crystal; case; method; remark; result
HCl-exposed hydroxylated wurtzite ZnO(0001) surface (initially 5.6 bridging OH per nm², 3.7 HCl per nm² adsorbed); 1.08 nm² cell; r²SCAN+rVV10; "a rebuilt layer, which a real surface needn't reach; from a provisional projection; the polar slab has an unscreened field"; "ICOHP(Cl-Zn), mean for added Cl bonded to 1 Zn -1.99 eV; average Cl–Zn ICOBI of added Cl atoms coordinated to 1 Zn 0.29"
Y,F-codoped t-Hf0.5Zr0.5O2 (P42/nmc) with 6.25% Y on the cation sublattice and 3.12% F on the anion sublattice; stress-free, one quasi-random Hf15Zr15Y2O62F2 cell; DFT-PBEsol; not checked against measurements; "pseudocubic short-axis length 5.078 Å; middle pseudocubic lattice parameter 5.087 Å; longest cell edge in the pseudocubic setting 5.185 Å"